## gaseous BiCl3, name: bismuth trichloride
binary-encounter-Bethe (BEB) theory on G0W0 levels//ωB97X-D3(BJ) results
remark: not checked against measurements
total cross section for ionization by electron impact at 100 eV: 14.0 Å²
total cross section for ionization by electron impact at 200 eV: 10.5 Å²
total cross section for ionization by electron impact at 500 eV: 5.91 Å²
total cross section for ionization by electron impact at 1000 eV: 3.51 Å²